DFT results

formula & symmetry & method & remark & enthalpy of formation [eV per atom] \\
\hline
monoclinic Sr₂NiI₆ & No. 12 & LDA & doubtful: it includes the strain energy of another functional's geometry & -1.42 \\
rhombohedral Au₃InSnBi & No. 146 & PET-OMAD-S (machine-learned potential) & - & -0.07 \\
BaYLiAg & I4/mmm & SCAN+rVV10 & - & -0.12 \\
triclinic Al₂TeSeAt₂ & No. 2 & rVV10 & - & -0.62 \\
rhombohedral Ca₂PtCu₃ & No. 166 & PET-OMat-S (machine-learned potential) & - & -0.40 \\
InGa3P2Sb2 & P-4m2 & r²SCAN+rVV10 & doubtful: it includes the strain energy of another functional's geometry & -0.24 \\
trigonal Rh₃CoGa₂ & No. 164 & PET-OMat-S (machine-learned potential) & - & -0.41 \\
cubic Sr₂InNbO₆ & No. 225 & r2SCAN & - & -2.86 \\
monoclinic K₃LuBr₆ & No. 12 & PBEsol & - & -1.92 \\
hexagonal Ag₄Pt₂InAl & No. 187 & SG4 & - & -0.16 \\
MoCo4 & I4/m & r2SCAN & - & 0.12 \\
trigonal Sc₃Zn₂Ga & No. 164 & BEEF-vdW & - & -0.46 \\
tetragonal BaCuGe₃ & No. 107 & PBEsol & - & -0.42 \\
rhombohedral Cd₆S₅Se & No. 160 & PBEsol & - & -0.63 \\
orthorhombic ordered MgGe₀.₅Si₀.₅ & No. 38 & PET-OMat-S (machine-learned potential) & - & -0.04 \\
MnP-type zirconium monotelluride & - & optB86b-vdW & - & -0.92 \\
Ru2Pt & I4/mmm & MACE-MPA-0 (machine-learned potential) & - & 0.00 \\
orthorhombic Al₃GaPSb₃ & No. 38 & rev-vdW-DF2 & doubtful: it includes the strain energy of another functional's geometry & -0.19 \\
Mg3S2Se & R3m & PBEsol & - & -1.35 \\
trigonal Mo₂Ge & No. 162 & PBEsol & doubtful: it relaxed to a cell whose proportions differ from the given one's by over 8% & 0.39 \\
Co3GeAl2 & P4/mmm & r²SCAN-L & - & -0.41 \\
orthorhombic KMg₂InSe₂S₂ & No. 42 & PBEsol & - & -1.04 \\
Pb2SeTe & Pmm2 & PET-OMat-S (machine-learned potential) & - & -0.47 \\
Mg4STe3 & Pmm2 & SCAN & doubtful: it includes the strain energy of another functional's geometry & -1.13 \\